TaNb2Mo5 in I4/mmm, (100) surface, 11.2 Å film by HSE (remark: doubtful: it includes the strain energy of another functional's geometry) => surface energy 3.04 J/m²
GaNbO4 in P2/c, (010) surface, 16.7 Å film by HSE => surface energy 1.14 J/m²
NiO6V2 in Amm2, orthorhombic, (0 1 0)-oriented surface, 8.0 Å thick layer by SevenNet-0 (machine-learned potential) => surface energy 0.56 J/m²
CoGeU in Pnma, orthorhombic, (0 1 0)-oriented surface, 8.7 Å thick layer by MACE-MPA-0 (machine-learned potential) => surface energy 1.51 J/m²
UHg2 in P6/mmm, (10-10) surface, 8.8 Å film by HSEsol (remark: doubtful: it includes the strain energy of another functional's geometry) => surface energy 1.16 J/m²
LaSe2 in P21/c, (001) surface, 4.2 Å film by r2SCAN+rVV10+SOC (remark: doubtful: it includes the strain energy of another functional's geometry) => surface energy 0.63 J/m²
Au5Cu in Cmmm, (010) surface, 12.2 Å film by SOGGA (remark: doubtful: it includes the strain energy of another functional's geometry) => surface energy 1.24 J/m²
InIrO4 in I41md, tetragonal, (1 1 0)-oriented surface, 4.6 Å thick layer by MACE-MPA-0 (machine-learned potential) => surface energy 0.93 J/m²